1. BiInTeO6 (P321, trigonal), elements: metals: r2SCAN meta-GGA minimum site-exchange energy of two unlike atoms 0.41 eV
2. In2GeSe (P2_1/m, monoclinic), elements: metals: r2SCAN+rVV10 minimum site-exchange energy of two unlike atoms 0.32 eV
3. FeAl (P4/mmm, tetragonal): r2SCAN meta-GGA minimum site-exchange energy of two unlike atoms 1.08 eV
4. zinc blende AlSb: r2SCAN meta-GGA minimum site-exchange energy of two unlike atoms 2.63 eV
5. Ti3CoN (Cmcm, orthorhombic): r2SCAN meta-GGA minimum site-exchange energy of two unlike atoms 3.37 eV
6. LaPdCd2 (Cmcm, orthorhombic): r2SCAN meta-GGA minimum site-exchange energy of two unlike atoms 1.00 eV
7. LaCuSe2 (P2_1/c, monoclinic): r2SCAN meta-GGA minimum site-exchange energy of two unlike atoms 3.67 eV
8. Ni5Ge2 (P6_3cm, hexagonal): r2SCAN meta-GGA (remark: another defect is cheaper) minimum site-exchange energy of two unlike atoms 1.81 eV
9. half-Heusler MgCuSb: r2SCAN meta-GGA minimum site-exchange energy of two unlike atoms 2.29 eV
10. HfSnO4 (Cmmm, orthorhombic): r2SCAN meta-GGA minimum site-exchange energy of two unlike atoms 0.23 eV
11. Ti3AlN (Pm-3m): r2SCAN meta-GGA minimum site-exchange energy of two unlike atoms 1.55 eV
12. G-phase Ti6Co7Al16: r2SCAN meta-GGA minimum site-exchange energy of two unlike atoms 0.89 eV